FeB-type ZrGe, (100) face, film 14.2 angstroms in thickness | PBE | surface energy: 2.01 J/m²
ZrPtS2Se2 (Pm), sheet, 2 layers | HSE06@PBE (remark: doubtful) | ionization energy: 5.43 eV
CoNiGeSi (Pmc21) | PBE | lattice constant a: 3.272 Å | lattice constant b: 5.901 Å | lattice constant c: 5.287 Å | density: 7.104 g/cm³ | mean distance to the nearest neighbour: 2.309 Å | shortest distance between two atoms: 2.293 Å
V6SnSi (Pm-3) | PET-OMat-S (machine-learned potential) | volume: 14.2 Å³ per atom
RuAg2 (Fm-3m) | PBE | density of states at the Fermi level: 0.421 states/eV per atom | mean Fermi velocity: 2.646 10⁵ m/s | spin polarisation near the Fermi level: -44.82 % | largest spin moment on one atom: 1.682 μB
Ti3S5Se (P3m1) | r2SCAN+D3(BJ) | density of states within about 0.4 eV of the Fermi level: 0.150 states/eV per atom
BaAl4 (I4/mmm), (100) face, film 18.1 angstroms in thickness | PBEsol | surface energy: 0.87 J/m²
YTi2Ga4 (I4/mmm), Ga-site Si, Si doping level: 25% | LDA | density of states within about 0.4 eV of the Fermi level: 0.673 states/eV per atom
Mo4Ag (Fmmm), (010) face, film 8.8 angstroms in thickness | PBE | surface energy: 2.14 J/m²
Sn2Ge3Si3 (P3m1), neutral antisite Si on the Ge sublattice (next to 4 Sn), supercell size: 32 atoms, reference: pure elements | PBEsol | formation energy: 0.14 eV
TaNbP2 (Imm2), (100) surface, 8.3 Å film | LDA | work function: 4.87 eV
Sr4Ca4Sn3Ge (Pm) | PET-OMat-S (machine-learned potential) | formation energy: -0.66 eV per atom
Bi2Sb2Se3STe2 (Pm) | PBE+D3(BJ) | electron effective mass: 0.15 electron masses
SnSe2, two-dimensional (2D) nanosheet | PBE+D3(BJ) | electron affinity: 4.95 eV
CaZrS3 (Pnma), S-site P (next to 2 Zr), 1-in-24 replacement | PBEsol (remark: doubtful: the moment doesn't fit the electron count, so bands are partly filled on this k-mesh) | net spin moment of the cell: 0.778 μB | largest spin moment on one atom: 0.235 μB
Co, (111) slab, thickness of about 10 Å, with substitution of the outermost Co by Pd | PBEsol | mean distance to the nearest neighbour: 2.437 Å | height between the outermost atoms: 8.392 Å | distance from a replaced site to the nearest atom of the rest of the film: 2.632 Å
akimotoite (MgSiO3) (R-3), (10-11) face, film 11.7 angstroms in thickness | PBE+D3(BJ) (remark: doubtful: it includes the strain energy of another functional's geometry) | surface energy: 2.09 J/m²
MgCdAl4O8 (F-43m), neutral antisite Mg on the Al sublattice, periodic cell with 28 atoms | LDA | calculated widest gap near the Fermi level: 3.672 eV | calculated gap between filled and empty levels: 0.000 eV
graphite (C) (P63/mmc), two-dimensional (2D) nanosheet, thickness of 3 layers | LDA | cleavage energy: 0.14 J/m²
Al3PSb2 (Imm2), (100) surface, 4.2 Å film | HSE06@PBE | calculated band gap: 2.30 eV
tetragonal rutile SnO2, O-site N, 1-in-32 replacement | PBE0@PBE (remark: doubtful: the result may have an error that comes from the set-up or the analysis) | largest spin moment on one atom: 0.309 μB
Nb4P4Se3S (C2) | PBEsol | density: 6.321 g/cm³ | mean distance to the nearest neighbour: 2.490 Å | lattice constant a: 5.885 Å | lattice constant b: 12.25 Å | lattice constant c: 5.883 Å | β of the conventional cell: 108.7 °
NiPd3Ge2Si2 (Pm) | r2SCAN | calculated band gap: 0.00 eV
NaLiAl2O4 (C2/m) | PBEsol | lattice constant a: 10.25 Å | lattice constant b: 2.847 Å | lattice constant c: 4.942 Å | density: 3.447 g/cm³ | mean distance to the nearest neighbour: 1.991 Å | β of the conventional cell: 98.92 °